Computed values

[HSE06] CsLiMgO2 (C2/m): mean distance between the cesium site and the 18 closest atoms = 3.394 Å